First-principles data

At the HSE06 hybrid DFT level, orthorhombic yttrium orthochromite in Pnma, #62 (under uniaxial strain of -0.8% in the [100] direction) (remark: not the ground state) shows a largest on-site spin moment of 2.838 μB. In the lab, unstrained YCrO3 (orthorhombic perovskite, Pnma) shows an ordered moment of 3 μB (for Cr, neutron diffraction).

At the optB88-vdW+U level, Sc2MnMoO6 in R3 shows a largest on-site spin moment of 4.500 μB.